WTiMo2Se8 (Cm), Sb substituting for Se (site 4 of 8), 1 in 16 by GFN1-xTB (tight binding) (remark: doubtful: the cell isn't fully relaxed) => density of states within about 0.4 eV of the Fermi level 0.670 states/eV per atom
yttrium zirconium arsenide (YZrAs) (I4/mmm, No. 139), neutral point defect Vac_Zr, 30-site supercell by HISS => density of states within about 0.4 eV of the Fermi level 0.649 states/eV per atom
tin mercury selenide (SnHg₃Se₄) (I4̄2m, No. 121), (100)-oriented surface, thickness t = 12.5 Å by DFT-PBEsol => electron affinity 4.4 eV
gallium aluminum nitride (Ga₆AlN₇) (R3m, No. 160), point defect Si_N (site 1 of 7), 4.76% Si doping by DFT (LDA) (remark: doubtful: the moment doesn't fit the electron count, so bands are partly filled on this k-mesh) => calculated widest gap near the Fermi level 0.553 eV, calculated gap between filled and empty levels 0.000 eV